compound & case & theory & remark & total energy minus the energies of bulk rutile (P42/mnm) and isolated H2O at 0 K [meV per cation] \\
\hline
unsupported 4-cation-layer slab model of the rutile (P42/mnm) GeO2 (110) surface & (2×1) surface cell of 36 Å², 1 H2O adsorbed per side & one-shot HSE06 on r2SCAN+rVV10 orbitals and geometries & not checked against measurements & 132.6 \\
a free-standing (110) film of 4 cation layers cut from rutile (P42/mnm) TiO2 & 2×1 cell, with 2 H2O taken up on each face per 38 Å² cell & LDA on r2SCAN+rVV10 geometries & not checked against measurements; these methods wrongly put other TiO2 phases below rutile & -116.2 \\